1. the aqueous reaction H2O + H12Si6 (SMILES [SiH2]1[SiH2][SiH2][SiH2][SiH2][SiH2]1) → SiH2(OH)(SiH2SiH2SiH2SiH2SiH3), undissociated molecules at 1 mol/L in pure water, no explicit solvent: PBE0-D3(BJ)/SMD//B3LYP-D4 (remark: checked against only a few measurements) free energy of reaction ΔG_r (T = 25 °C) -21.3 kJ mol⁻¹
2. polar o-Hf0.5Zr0.5O2 with 3.12% of the cations replaced by Mg and 1.56% of the O sites left vacant as compensation, (111) film, biaxial strain ε = -3%, one quasi-random cation arrangement in a Zr16Hf15MgO63 cell: r2SCAN+rVV10 (remark: not checked against measurements) ε_r^S (static, mean) 22.2, through-thickness static dielectric constant at fixed strain 24.0, ε_∞ (mean) 4.84, static dielectric tensor component ε_11 at fixed strain, with 1 along the long axis a 18.6, static dielectric tensor component ε_22 at constant strain 22.3, κ along the polar axis c (static, fixed strain) 25.6
3. fluorinated monoclinic ZrO2(001), with 7.5 bridging F per nm², after adsorbing 5.6 HF per nm², removal of one surface atom as H2O(g), 1.07 nm² cell: rev-vdW-DF2//r2SCAN+rVV10 (remark: not checked against measurements; a rebuilt layer, which a real surface needn't reach; an upper bound) ΔE_removal at the most favorable site found, with any ligands drawn from the surface 0.99 eV
4. WOI(ads) → WI(ads) + O(ads) on Si-terminated tetragonal WSi2(112): harmonic transition-state theory on r2SCAN+rVV10//rev-vdW-DF2 (remark: the same calculation in rev-vdW-DF2 missed its lab check on barriers; the saddle has no imaginary mode on a rigid slab; the barrier may be too low, as DFT didn't follow the whole path) log10(k_1/s⁻¹), forward step, T = 200 °C -1.0, log10(k_1/s⁻¹), forward step, T = 300 °C 1.3, log10(k_1/s⁻¹), forward step, T = 400 °C 3.0
5. SiBr3CH3* on Si-terminated TaSi2(10-12): r2SCAN+rVV10//rev-vdW-DF2 (remark: the same calculation in rev-vdW-DF2 missed its lab check) E_ads (negative if bound) -0.53 eV, E_form using CH4, SiH4, HBr and H2 gases as references -2.88 eV
6. Ru growth on Ru(0001) by thermal ALD with EBBDRu followed by N2H4, doses: 10 Pa for 2 s then 100 Pa for 10 s, with 5 s purges, PhEt: ethylbenzene: a mean-field microkinetic model on optB88-vdW//rev-vdW-DF2 (worse than guessing on published processes) (remark: this model missed its lab check; the precursor already loosens a ligand as it lands; the model has no sink for the precursor's carbon, so any that stays limits growth; self-limited growth, with solid C favoured; may be a numerical spike) net Ru GPC at 300 °C 1.2 atoms/nm²
7. amorphous InGaZnO4 (cooled at 270 K/ps), O atom (bonded to 2 Ga and 2 Zn; to 2 Ga and 1 Zn without the defect; 3.54 Å from the defect) at an O vacancy (charge 0; the missing O was bonded to 2 In, 1 Ga and 1 Zn; nearest metals Zn at 1.8 Å, In at 1.9 Å, In at 2.7 Å, Ga at 3.3 Å and Ga at 3.5 Å): HSE06 on r2SCAN geometries (remark: such values missed their lab check; a learned potential made the glass; includes a lasting rearrangement of the glass) ¹⁷O NMR quadrupolar coupling parameter C_Q 3.51 MHz
8. LiF(100) facet, reaction Li(CO)* + CO(g) → Li(CO)2* at a top Li atom (originally bonded to 5 F), 1.18 nm² surface cell: rev-vdW-DF2//r2SCAN+rVV10 (remark: not checked against measurements; a state may be metastable) ligand uptake energy (negative = exothermic) 1.50 eV